Computed values

1. Bi₃Sb₃Se₄Te₅, isolated sheet: LDA (remark: doubtful) IP 5.33 eV
2. Cd₂AsCl(112̄0) slab (R3m), t_film = 8.8 Å: GGA-PBE IP 5.17 eV
3. wurtzite SiGe(101̄0) slab, d_slab = 13.6 Å, hydrogen termination: optB88-vdW IP 4.63 eV
4. Sn₄PbSe₅(110) slab (I4/mmm), t_film = 9.0 Å: GGA-PBE IP 4.02 eV
5. RbAsF₆(112̄0) slab (R3̄), t_film = 11.4 Å: r²SCAN IP 9.91 eV
6. Ga₂AsSb(112̄0) slab (P3m1), t_film = 10.6 Å: GGA-PBE IP 4.78 eV
7. wurtzite InN (P63mc), (11-20) surface, 3.5 Å film: PW91 IP 5.55 eV
8. β-Ga₂Se₃(010) slab, t_film = 18.0 Å: r2SCAN+D3(BJ) IP 5.71 eV